We ran r2SCAN meta-GGA on N on B's site in BN [F-43m] (in its lowest form at each charge) (remark: not checked against measurements) and found that its relaxation volume (charge state +2, electron reservoir at the VBM) is 0.3 Å^3, its relaxation volume in charge state +2 with the Fermi level at the conduction band minimum is 1.3 Å^3, its biaxial strain coefficient of the formation energy ((001) plane, tensile strain positive) in charge state +2, Fermi energy at the valence-band maximum is -11 meV/% and its formation energy change per unit tensile strain under [110] uniaxial stress, q = +2, E_F at the valence band maximum is -5 meV/%.

We ran scalar-relativistic r2SCAN on the isolated neutral Ge–Y diatomic system (lowest state found, V(r)/(Z_1Z_2e²/4πε_0r)) (remark: not checked against measurements) and found that its ratio of the interatomic potential to the unscreened nuclear Coulomb repulsion at 0.3 Å is 0.134, its ratio of the interatomic potential to the unscreened nuclear Coulomb repulsion at 0.35 Å is 0.105, its ratio of the interatomic potential to the unscreened nuclear Coulomb repulsion at 0.4 Å is 0.0835, its ratio of the interatomic potential to the unscreened nuclear Coulomb repulsion at 0.45 Å is 0.0670, its ratio of the interatomic potential to the unscreened nuclear Coulomb repulsion at 0.5 Å is 0.0549 and its ratio of the interatomic potential to the unscreened nuclear Coulomb repulsion at 0.6 Å is 0.0363.

When tetragonal (P42/nmc) Hf0.25Zr0.75O2 with uncompensated vacancies on 6.25% of the O sites (stress-free, one quasi-random Zr24Hf8O60 cell) is calculated with r2SCAN+rVV10 (remark: not checked against measurements), the pseudocubic short-axis length is 5.060 Å, the intermediate edge length of the pseudocubic cell is 5.069 Å and the longest edge of the pseudocubic cell is 5.169 Å.

When the vacancy–gallium complex (V_Si–Ga_Si) in zinc-blende SiGe (ordered alloy, total magnetic moment 1 μB for q = -2 and 0 μB for q = -3) is calculated with DD-r2SCAN (remark: the same atoms are lower as another defect; the pair isn't bound at some charges; such values missed their lab check), the PL FWHM (0 K, hole capture, initial charge -3) is 0.10 eV.

We ran r2SCAN-D4/SMD//B3LYP-D4 on the silicon nitride wet-etch step in which aqueous HF with HCl breaks the Si-N bond of the model cluster Si(NHSiH₃)₃-NH₂ (microsolvated by 3 additional H2O, c(preassociated etchant) = 1 mol/L, associative path) (remark: this method missed its lab check) and found that its Gibbs free energy of association of the separated reactants into the reactant complex at 25 °C is -31.0 kJ/mol, its Gibbs free energy difference ΔG at 25 °C of transition state 1 (Si-F formation accompanied by H transfer) with respect to the sum of the isolated reactants is -10.3 kJ/mol, its free-energy difference at 25 °C (first intermediate, an adduct, minus separated reactants) is -59.7 kJ/mol, its free energy of intermediate 2 (an adduct) with respect to the isolated reactants at 25 °C is -74.1 kJ/mol, its ΔG(TS3, Si–N cleavage) vs. separated reactants at 25 °C is -33.9 kJ/mol and its ΔG(separated reactants → product complex) at 25 °C is -108.1 kJ/mol.

We ran HSE06 on r2SCAN geometries on a Zn atom (bonded to 5 O; 2.54 Å from the defect) at interstitial H (charge -1; as a hydroxyl; nearest metals Ga at 2.4 Å, Ga at 2.5 Å, Zn at 2.5 Å, Ga at 2.7 Å and Ga at 2.9 Å) in gallium zinc oxide (amorphous, 1 Ga per 1 Zn) (remark: such values missed their lab check; a learned potential made the glass; metals trap two of the electrons, and in HSE06 such forms are almost never as stable as charge +1; includes a lasting rearrangement of the glass) and found that its ⁶⁷Zn quadrupolar coupling constant C_Q is -16.2 MHz.

We ran r2SCAN+rVV10 on an isolated Ru adatom on a pseudomorphic Nb monolayer on Mo(110) (remark: the added element's arrangement is assumed) and found that its d_min(adatom–Nb) at the saddle point of the lowest-energy hopping path is 2.36 Å, its height above the topmost atom of the clean surface at the saddle point of the lowest-barrier hop is 1.84 Å, its net Bader charge at the saddle point of the lowest-energy hopping path is -0.86 e and its absolute Hirshfeld spin moment of the adatom at the saddle point of the easiest hop is 0.00 μ_B.

We ran ωB97M-V//ωB97X-D3(BJ) on the gas-phase dissociation InBr3(OMe2) → InBr3 + Me2O (remark: not checked against measurements) and found that its BDE at 0 K is 0.97 eV.

We ran r2SCAN+rVV10 with HSE06 band edges on a sulfur dopant on a selenium site in orthorhombic germanium monoselenide and found that its stable dopant charge state q (the only one) is 0.00 e.

When the surface reaction Me-amd(ads) + N₂H₄(ads) → HMe-amd(ads) + NH₂NH(ads) on Ru(0001) (HMe-amd: N,N'-dimethylacetamidine, Me-amd: N,N'-dimethylacetamidinate) is calculated with RPBE//rev-vdW-DF2, the activation energy E_a (reference: reactants adsorbed separately) is 0.78 eV.

When an O atom (neighbours Ga at 1.83 Å (which has 4 O), Ga at 1.94 Å (5 O), Zn at 1.96 Å (4 O)) in amorphous In-Ga-Zn oxide (In:Ga:Zn = 1:1:4) (defect-free, quenched sample 2, 1 eV broadening, energy scale calibrated to ZnO's measured peak) is calculated with r2SCAN with half a core hole (remark: not checked against measurements; a learned potential made the glass), the O K-edge absorption cross section at the 1st of 2 peaks is 0.89 Mb and the X-ray absorption cross-section σ at the 2nd of 2 O K-edge peaks is 1.12 Mb.

We ran r2SCAN with HSE06 band edges on the tungsten interstitial in cubic boron arsenide (under the most favourable growth conditions for the dopant, Δμ_W = -0.61 eV relative to the elemental phase) (remark: a lower state may be missing; not checked against measurements) and found that its defect formation energy at the valence band maximum (q = +2) is 6.18 eV, its defect formation energy at the valence band maximum (q = +1) is 6.34 eV, its defect formation energy at the valence band maximum (q = 0) is 7.04 eV, its defect formation energy at the valence band maximum (q = -1) is 8.98 eV and its defect formation enthalpy with the Fermi energy at midgap is 7.04 eV.

When the etch step (*Ge)(*Si)(*SiH)SiH + HCl(g) → (*Si)(*SiH)SiHCl + *GeH (HCl breaking the Si-Ge back bond; Ge in place of one of the site's Si neighbours) on silicon (100)-(2×1) with a single hydrogen on each dimer atom (surface area of 1.18 nm² per cell) is calculated with r2SCAN+rVV10, the bond length of the newly formed Si–Cl bond in the product state is 2.08 Å and the bond length of the newly formed Ge–H bond in the product state is 1.53 Å.

When the ligand transfer O* + SOCl2 → O-SOCl* + Cl*, which hands Cl to a top Ti atom (originally bonded to 5 O) on bare anatase TiO2(101) (1.55 nm² cell) is calculated with r2SCAN+rVV10, the q_TS(Ti) of the reacting atom (Bader) is 2.32 e, the q_TS(O) of the reacting atom (Bader) is -1.06 e, the q_TS(S) of the reacting atom (Bader) is 1.90 e and the q_TS(Cl) of the reacting atom (Bader) is -0.51 e.

When Hf₀.₅Zr₀.₅O₂:Ba (3.12 cat%) in the monoclinic P21/c phase with compensating V_O on 1.56% of sites (in-plane lattice fixed to the polar phase's (001) plane at 0% biaxial strain, most stable orientation of this phase, one Zr₁₆Hf₁₅BaO₆₃ special quasirandom structure) is calculated with r2SCAN meta-GGA (remark: not checked against measurements), the mean static dielectric constant at fixed strain is 19.4, the static permittivity normal to the film at fixed strain, with its long axis along the film's normal and its twofold axis in the film's plane is 16.5, the mean optical dielectric constant is 4.72, the lowest principal static κ at fixed strain is 16.0, the middle eigenvalue of the static dielectric tensor at fixed strain is 20.9 and the maximum principal static dielectric constant, strain-clamped is 21.2.

When a surface W atom (bonded to H and 10 W, and to C of the adsorbate; level with the adsorbate-free surface's top heavy atom) beside reacted Ta(NMe2)5 (split into C8H24N4Ta (on W) and C2H6N (on W)) on clean W(110) surface (adsorption density 0.88 nm⁻²) is calculated with r2SCAN ΔSCF on r2SCAN+rVV10 geometries (remark: its lab check passed, but had no case like this; other products may be lower), the W 4f7/2 core-level binding energy relative to E_F (calibrated against one experimental peak) is 31.17 eV, the W 4f7/2 core-level shift with respect to the substrate line is -0.22 eV, the W 4f7/2 XPS shift due to initial-state effects, measured from the substrate's own peak is -0.07 eV and the screening component of the substrate-referenced tungsten 4f7/2 binding-energy shift is -0.15 eV.

We ran RPBE//rev-vdW-DF2 on cyclo[C(CH3)(SiCl)CHCHCHCH] adsorbed on Sc/Si-terminated ScSi(010) (axes c < a < b) (remark: the same calculation in rev-vdW-DF2 missed its lab check; some starts fell apart, so it may be short-lived) and found that its formation energy with CH₄(g), SiH₄(g), HCl(g) and H₂(g) as reference species is 7.72 eV.

When the reaction Cl* + BuSH → SBu* + HCl (BuSH = butanethiol) on alpha-cristobalite SiO₂(101) with a surface Cl concentration of 4.9 atoms nm⁻² (A = 1.63 nm² per cell) is calculated with rev-vdW-DF2//r2SCAN+rVV10 (remark: not checked against measurements), the final-state energy with products adsorbed, relative to reactants at infinite separation is -0.10 eV, the net reaction energy with reactants and products at infinite separation is 0.20 eV and the desorption energy of the gaseous by-product is 0.31 eV.

When an adsorbed molybdenum cluster of 6 atoms on clean RuO₂(110) (most favorable stacked or standing-up configuration) is calculated with DFT (PBEsol) (remark: the slab's magnetism may be an artefact; the heaped form may be barely stable, or a saddle), the minimum Mo–Mo distance within the cluster is 2.43 Å, the closest contact with a surface O atom is 1.89 Å, the Σq_Bader over the cluster atoms is 4.49 e, the sum of the Hirshfeld spin moments of the cluster atoms is 0.1 μ_B and the cluster–support adhesion energy, E_adh (gas-phase cluster fixed in the adsorbed geometry as reference, positive for binding) is 20.93 eV.

When a random distribution of interstitial nitrogen in nickel monosilicide [Pnma, orthorhombic] (6.2 defects per 100 lattice sites, static lattice, directionally averaged) is calculated with LDA + Kubo-Greenwood on PBEsol geometries (remark: not checked against measurements; a cell changed shape, which a film might not allow), the residual resistivity ρ_0 is 123 uOhm cm and the ρ_res/c (c = defect concentration) is 20 μΩ cm per % of sites.

When gas-phase ligand exchange between B(CH₃)₃ and SiH₂Cl₂ to form BCl(CH₃)₂ and SiH₂ClCH₃ is calculated with ωB97M-V//ωB97X-D3(BJ) (remark: not checked against measurements), the Δ‡H at 298 K (singlet PES, referenced to separated reactants) is 162.6 kJ/mol.

When a Mg atom (bonded to 6 C, and to 2 O of the surface) of intact adsorbed MgCp2 on (1̄11)-oriented monoclinic HfO₂ after surface hydroxylation (2.3 × 10¹⁴ terminal and 2.3 × 10¹⁴ bridging OH groups/cm²) (adsorption density 0.76 nm⁻²) is calculated with r2SCAN ΔSCF on r2SCAN+rVV10 geometries (remark: not checked against measurements; partly dissociated, with a bond stretched by over 18%), the core-level Mg 2p3/2 binding-energy shift (relative to Mg bonded to 10 C in gaseous MgCp2) is -1.26 eV, the initial-state part of the Mg 2p3/2 shift (relative to Mg bonded to 10 C in gaseous MgCp2) is -0.21 eV and the final-state (screening) part of the Mg 2p3/2 shift (relative to Mg bonded to 10 C in gaseous MgCp2) is -1.05 eV.

When interstitial H in amorphous In-Ga-Zn oxide (In:Ga:Zn = 1:1:2) (162-atom sample no. 8) is calculated with r2SCAN + transition-state theory (remark: a learned potential made the glass; the activation energy is too high, to judge by measurements), the lg(D / cm² s⁻¹) at 100 °C for q = +1 is -16.3, the lg(D / cm² s⁻¹) at 200 °C for q = +1 is -13.2, the lg(D / cm² s⁻¹) at 300 °C for q = +1 is -11.2 and the lg(D / cm² s⁻¹) at 400 °C for q = +1 is -9.8.

When a Zn atom (bonded to 4 O; 3.80 Å from the defect) at interstitial H (charge -1; as H on metal; nearest metals Zn at 1.7 Å, In at 1.9 Å, In at 2.6 Å, Zn at 2.7 Å and In at 3.0 Å) in non-crystalline In–Ga–Zn oxide with [In]:[Ga]:[Zn] = 2:1:1 is calculated with LAK on r2SCAN geometries (remark: such values missed their lab check; a learned potential made the glass; usually not the lowest form at this charge), the ⁶⁷Zn quadrupolar coupling constant C_Q is 16.9 MHz.

We ran PBE0-D3(BJ) on gaseous SiCl3N(C(CH3)(NCH3))(CH3) and found that its total dipole moment is 7.37 D, its highest occupied molecular orbital energy is -7.14 eV, its calculated HOMO-LUMO gap (E_LUMO − E_HOMO) is 6.40 eV, its zero-point energy is 363.5 kJ/mol and its standard molar entropy at 298 K is 482 J/(mol K).

When the gas-phase reaction MoO2(tBu-amd)2 + H2 → MoO2H(tBu-amd) + HtBu-amd (tBu-amd: N,N'-di-tert-butylacetamidinato) is calculated with r2SCAN-D4//PBE0-D3(BJ) (remark: not checked against measurements), the single-step enthalpy barrier at 298 K from separated reactants is 128.3 kJ/mol.

We ran r2SCAN+rVV10 on a 3-atom Pd cluster on bare TiN(100) (lowest form found, unreacted with the surface) (remark: this method missed its lab check) and found that its cluster binding energy per atom with respect to atoms in vacuum (> 0 if bound) is 3.32 eV.

We ran rev-vdW-DF2 on solid Zr(C17H16)(Me)2 (C17H16 has SMILES CC(C)(c1ccc[cH-]1)c1cc[c-]2ccccc12) (molecular crystal, space group P-1, 2 formula units per primitive cell) (remark: this method missed its lab check on differences between like compounds; this functional's sublimation energies depend on the pseudopotentials) and found that its sublimation energy excluding zero-point and thermal contributions is 127.1 kJ/mol, its ΔH_subl at 298 K (est., static energy less 2RT) is 122.2 kJ/mol, its cohesive energy of the crystal relative to unrelaxed molecules is 129.0 kJ/mol and its conformational energy change from the in-crystal to the relaxed gas-phase geometry is -1.9 kJ/mol.

When the gas-phase ion-pair formation e⁻ + Htfac → CF3C(OH)CHCO⁻ (rearranged) + CH3⁺ + e⁻ (parent molecule: trifluoroacetylacetone (enol)) is calculated with PBE0-D3(BJ)//ωB97X-D3(BJ) (remark: not checked against measurements), the thermochemical threshold E_th(0 K) is 10.32 eV.

We ran rev-vdW-DF2 on an ordered monolayer of the sulfonic acid C18H38O3S (R-SO3H → RSO3* + H*, R = octadecyl, H* on a surface anion) on bare (1̄11)-oriented monoclinic ZrO₂ surface (remark: not checked against measurements; a small difference, which magnifies errors) and found that its reaction energy per additional molecule as coverage goes from 2.25 to 4.51 nm⁻² (negative if favourable) is -2.9 eV.

We ran ωB97M-V/SMD//B3LYP-D4 with no outer waters on aqueous [In(C2H7NO)(H2O)4]³⁺ (octahedral, singlet, ligand bound by 1 alcohol OH and 1 amine N, protonated at coordinated alcohol O; ligand, in any protonation state: ethanolamine) and found that its IAO partial charge of In is 1.70 e, its intrinsic atomic orbital charge on the ethanolamine ligand is 0.50 e, its mean IAO fragment charge per aquo ligand is 0.20 e and its max q_IAO(H) is 0.450 e.

We ran DD-r2SCAN on the fluorine–aluminum complex (Fᵢ–Al_Ga) in gallium(III) nitride (most stable geometry for each charge state) (remark: not checked against measurements) and found that its ε(+/-) − E_v is 0.83 eV, its shift per unit pressure of the (+1/-1) defect level measured from the valence band edge, E_T − E_V is -9 meV/GPa and its pressure coefficient of E_C − ε(+1/-1) is 47 meV/GPa.